First-principles data

Crystal, System, Method, Remark, Gallium-71 quadrupolar coupling C_Q [MHz]
a-InGaZnO4, "Ga atom (bonded to 5 O; to 6 O without the defect; 2.35 Å from the defect) at interstitial H (charge -1; as a hydroxyl; nearest metals Zn at 2.2 Å, Zn at 2.3 Å, Ga at 2.4 Å, In at 2.7 Å and In at 3.0 Å)", LAK on r2SCAN geometries, "such values missed their lab check; a learned potential made the glass; it may ionize in a larger cell; metals trap two of the electrons, and in HSE06 such forms are almost never as stable as charge +1; includes a lasting rearrangement of the glass; the sign means little, as η is near 1", 15.3